* BaAgAuGeSe₄ (space group C2, monoclinic): r2SCAN+SOC (remark: The undoped crystal's own electrons and holes change the coefficient by 10 μV/K or more up to 10¹⁸ per cm³ at 600 K and up to 10¹⁹ at 900 K, and the second set's often at heavier doping and lower temperature too. Those values hang on the gap, and on giving electrons and holes the same relaxation time. r2SCAN usually makes a gap too narrow. HSE06 gives these bands a gap of 0.81 eV) electrical conductivity per relaxation time σ/τ of the undoped material at 300 K 0.00063 ×10¹⁸ per Ω m s, electrical conductivity per relaxation time σ/τ of the undoped material at 600 K 0.073 ×10¹⁸ per Ω m s, electrical conductivity per relaxation time σ/τ of the undoped material at 900 K 0.46 ×10¹⁸ per Ω m s
* CaBi₂O₆ (space group P4₂/mnm, tetragonal): r2SCAN+SOC (remark: The undoped crystal's own electrons and holes change the coefficient by 10 μV/K or more up to 10¹⁹ per cm³ at 300 K, up to 10²⁰ at 600 K and up to 10²¹ at 900 K, and the second set's often at heavier doping and lower temperature too. Those values, of which some even have their sign reversed, hang on the gap, and on giving electrons and holes the same relaxation time. r2SCAN usually makes a gap too narrow. HSE06 gives these bands a gap of 0.99 eV) electrical conductivity per relaxation time σ/τ of the undoped material at 300 K 0.17 ×10¹⁸ per Ω m s, electrical conductivity per relaxation time σ/τ of the undoped material at 600 K 1.3 ×10¹⁸ per Ω m s, electrical conductivity per relaxation time σ/τ of the undoped material at 900 K 3.3 ×10¹⁸ per Ω m s